Simulation summary

With transition-state theory on rev-vdW-DF2//r2SCAN+rVV10, we obtain for the reaction Hf(NMe2)4 → C8H23HfN4* + H* (by C-H scission; Hf(NMe2)4 = tetrakis(dimethylamido)hafnium) at a full inhibitor layer of trimethylamine (bound by NMe3 → C3H8N* + ½ H2; 3.4 per nm²), less one molecule per cell, on clean tungsten (110) surface (1.48 nm² cell, gas at 10 Pa) (remark: not checked against measurements; assumes that the H is carried off; with estimated vibrations) a log10(net TOF / s⁻¹) at 150 °C, without competing reactions of -9.4, a log10(net TOF / s⁻¹) at 250 °C, without competing reactions of -8.9 and a log10(net TOF / s⁻¹) at 350 °C, without competing reactions of -8.5.